Computed values

compound	symmetry	case	method	remark	result
trigonal TiNbCo8Al2	P3m1	neutral Ti antisite on the Al site (next to 3 Al, 12 Co and 1 Ti), periodic cell with 36 atoms	r2SCAN	doubtful	average outward displacement of the defect's nearest neighbors 0.011 angstrom; maximum change in position of a host atom 0.084 angstrom
monoclinic FeHgO	C2/m	(100) surface plane, film thickness 4.3 Å	LDA+U	doubtful	ionization potential 5.2 eV